Calculated properties

r2SCAN predicts that Zn$_{2}$SnO$_{4}$ (P$_{4122}$) doped to 3.1×10²¹ cm⁻³ with Si on the Zn sublattice (12.5% of sites) (periodic array of neutral dopants, site beside 4 O, at the undoped r2SCAN lattice, site symmetry 1, no spin-orbit coupling) (remark: not checked against measurements; the host is distorted throughout the cell; one dopant per cell can't show mixed charge states) has a number of free carriers per dopant in the host's bands of 0.00.

r²SCAN on r²SCAN+rVV10 geometries gives 2H-WSe2 (P63/mmc) with Re on 2% of the W sites (3.2×10²⁰ cm⁻³) (bulk layered crystal, periodic array of neutral dopants, at the undoped r2SCAN+rVV10 lattice, site symmetry mm2, no spin-orbit coupling) (remark: not checked against measurements; another form is close in energy, and other methods may prefer it; one dopant per cell can't show mixed charge states) a number of free carriers per dopant in the host's bands of 0.00.